Compound & Space group & System & Theory & Remark & Result & experiment \\
\hline
orthorhombic Pt$_3$Pd$_2$In & Fddd, No. 70 & P = 5 GPa & GGA-PBEsol & - & electronic density of states near the Fermi level (within about 0.4 eV) 0.809 states/eV per atom & - \\
tetragonal WO$_3$ & P-42$_1$m, No. 113 & (110) in-plane biaxial strain of +1% & LAK & doubtful & average electron effective mass 0.39 m_0 & unstrained WO3 (P21/c): electron mass 0.9 m_e (298 K, approximate value) \\